Computed values

SiGe(110) covered by Hf by r²SCAN with HSE06 band edges -> φ_Bn 0.59 eV, φ_Bp 0.44 eV
RuAl on Ge(110) by r2SCAN meta-GGA -> interface energy per unit area 0.84 J/m^2
monolayer GeSe on Td-MoTe2 by r²SCAN+rVV10 -> unrelaxed work of separation W_sep 0.325 J/m^2, out-of-plane spacing between the 2D layer and the electrode 3.289 angstrom, contact work function 4.740 eV, change in E_vac after adding the 2D layer 0.050 eV
crystalline TiW on amorphous Al2O3 by r²SCAN with HSE06 band edges (remark: a learned potential made the glass; doubtful) -> φ_Bp 3.93 eV